Computed values

gaseous GeMe3(CH2Ph), name: (benzyl)trimethylgermane / binary-encounter-Bethe (BEB) theory on G0W0 levels//ωB97X-D3(BJ) (remark: not checked against measurements) / electron energy at the peak of the ionisation cross section 69 eV
gaseous PhCOOH, name: benzoic acid / binary-encounter-Bethe (BEB) theory on G0W0 levels//ωB97X-D3(BJ) (remark: not checked against measurements) / electron energy at the peak of the ionisation cross section 79 eV
gaseous SnO2, name: tin dioxide / binary-encounter-Bethe (BEB) theory on G0W0 levels//ωB97X-D3(BJ) (remark: not checked against measurements) / electron energy at the peak of the ionisation cross section 78 eV
gaseous SnH3(iPr), name: trihydrido(isopropyl)tin / binary-encounter-Bethe (BEB) theory on G0W0 levels//ωB97X-D3(BJ) (remark: not checked against measurements) / electron energy at the peak of the ionisation cross section 65 eV
gaseous InS, name: indium monosulfide / binary-encounter-Bethe (BEB) theory on G0W0 levels//ωB97X-D3(BJ) (remark: not checked against measurements) / electron energy at the peak of the ionisation cross section 58 eV
gaseous P(NH2)(NHtBu)2, name: aminobis(tert-butylamino)phosphine / binary-encounter-Bethe (BEB) theory on Hartree-Fock orbitals with an ωB97M-V threshold (remark: not checked against measurements) / electron energy at the peak of the ionisation cross section 76 eV
gaseous AlCl(OtBu), name: (tert-butoxo)chloroaluminium / binary-encounter-Bethe (BEB) theory on G0W0 levels//ωB97X-D3(BJ) (remark: not checked against measurements) / electron energy at the peak of the ionisation cross section 72 eV
gaseous SbMe2(NHtBu), name: (tert-butylamido)dimethylantimony / binary-encounter-Bethe (BEB) theory on G0W0 levels//ωB97X-D3(BJ) (remark: not checked against measurements) / electron energy at the peak of the ionisation cross section 68 eV